HSE06 run on BaTe4Y2 (space group #63) finished: theoretical direct band gap = 1.50 eV, theoretical band gap including spin-orbit coupling = 0.80 eV, theoretical lowest direct bandgap including spin-orbit interaction = 1.35 eV
r²SCAN run on GaNiPt3 (space group #63) (remark: metallic, and in good metals electrons carry most of the heat) finished: Pugh ratio (K/G) = 3.09, longitudinal wave velocity = 4.40 km/s, transverse acoustic velocity = 2.09 km/s, v_m = 2.35 km/s, Debye temperature = 290 K, minimum lattice thermal conductivity = 0.82 W/mK
r²SCAN run on CuSrZn2 (space group #166) finished: interband ε_2 at 3 eV = 3.6, interband ε_2 at 5 eV = 5.5
r²SCAN run on CaCoGa5 (space group #123) finished: K_0 = 78 GPa
r²SCAN run on Cu5ScY4 (space group #123) finished: K_0 = 78 GPa
r²SCAN run on Au4Pt3Sr2 (space group #69) finished: Fermi-level density of states g(E_F) in the presence of SOC = 0.30 per eV per atom
r²SCAN run on B6Ba3O16Si2 (space group #2) finished: elastic constant C44 = 43.2 GPa, elastic constant C55 = 72.3 GPa, elastic constant C66 = 38.3 GPa, elastic constant C14 = -2.6 GPa, elastic constant C15 = 1.3 GPa, elastic constant C16 = -3.2 GPa
r2SCAN+rVV10 run on C11H12F2N4O3 (space group #4) finished: electron density-of-states effective mass = 8.5 m0, effective density of states in the conduction band at 300 K = 6.2e+20 cm^-3, spacing of the two lowest CBs = 0.01 eV, m_h = 7.8 m0, density-of-states mass m_d* for holes = 6.9 m0, valence band effective density of states N_v at 300 K = 4.5e+20 cm^-3
r²SCAN run on NbZn3Zr4 (space group #123) finished: interband ε_2 at 0.5 eV = 57, interband ε_2 at 0.75 eV = 39, interband ε_2 at 1 eV = 34, interband ε_2 at 1.25 eV = 32, interband ε_2 at 1.5 eV = 22, interband ε_2 at 2 eV = 22
r²SCAN run on BaZnV2O7 (space group P21/c) finished: Pugh ratio (K/G) = 2.31, longitudinal wave velocity = 4.33 km/s, transverse acoustic velocity = 2.27 km/s, v_m = 2.53 km/s, Debye temperature = 312 K, minimum lattice thermal conductivity = 0.84 W/mK
r2SCAN+rVV10 run on Dy2SiAt2 (space group R-3m) (remark: 4f levels left out) finished: energy above the ground-state hull = 0.0 meV atom⁻¹, density ρ = 7.70 g/cm^3, formation energy E_f calculated with spin–orbit coupling (SOC) = -1.100 eV per atom
r²SCAN run on Ag2P2Sr (space group #139) finished: 450 nm reflectance = 40 %, 550 nm reflectance = 44 %, 633 nm reflectance = 40 %, 650 nm reflectance = 40 %
r2SCAN+rVV10 run on Nb2PtS2Se4 (space group #12) finished: normalized first moment of the occupied S 3p projected density of states about E_F = -3.33 eV
r²SCAN run on In2La8Sc (space group #71) finished: La 5d partial density of states at the Fermi level per eV per La atom = 0.93, La 4f partial density of states at the Fermi level per eV per La atom = 0.11, Sc 3d partial density of states at the Fermi level per eV per Sc atom = 1.16, In 5s partial density of states at the Fermi level per eV per In atom = 0.060, In 5p partial density of states at the Fermi level per eV per In atom = 0.35
r²SCAN run on Au2PtRh (space group #99) finished: average volume per atom = 16.1 Å3/atom
r²SCAN run on Mg4NiY (space group #51) finished: Drude plasma energy ħΩ_p = 3.72 eV, root mean square (RMS) electron velocity on the Fermi surface = 4.79 ×10⁵ m/s, interconnect figure of merit ρλ = 17.9 ×10⁻¹⁶ Ω m², smallest intraband plasma frequency = 2.53 eV, largest principal plasma frequency = 4.52 eV, ρλ along the most favorable axis = 12.7 ×10⁻¹⁶ Ω m²
HSE06 run on Br12GeMg5 (space group #12) finished: theoretical band gap including spin-orbit coupling = 4.19 eV
r2SCAN+rVV10 run on C8H5ClN2O2 (space group #14) finished: electron effective mass along the b axis = 9.3 m0, m_e* at 8° from the (100) plane normal = 44 m0
r²SCAN run on AlGa2Sr (space group #62) finished: ratio of absorption cross-section to particle volume for a small sphere suspended in water at wavelengths of 400 to 700 nm = 11 μm²/μm³, ratio of absorption cross-section to particle volume for a small sphere suspended in water at wavelengths of 700 to 1350 nm = 5.1 μm²/μm³
r²SCAN run on Pd3AgZn (space group C2/m) finished: ρλ along the worst axis = 19.0 ×10⁻¹⁶ Ω m²
r²SCAN run on Cu6SnZn2 (space group #12) finished: shortest Cu–Zn bond length = 2.46 Å, d_NN(Cu–Cu) = 2.52 Å, shortest Cu–Sn bond length = 2.64 Å
r2SCAN+U run on Ca4Mn3O10Ti (space group #1) finished: Mn 3d electron count per atom (filled states) = 5.0, normalized first moment of the occupied Mn 3d projected density of states about E_F = -4.33 eV, Ti 3d electron count per atom (filled states) = 2.1, normalized first moment of the occupied Ti 3d projected density of states about E_F = -5.30 eV, O 2p electron count per atom (filled states) = 5.2, normalized first moment of the occupied O 2p projected density of states about E_F = -4.27 eV
r²SCAN run on NSn2Ti4 (space group #55) finished: average Bader charge of Ti = 1.14 e, average Bader charge of Sn = -1.25 e, average Bader charge of N = -2.05 e
r²SCAN run on Y2Mn5Co12 (space group R-3m) finished: m(Y) = -0.28 μB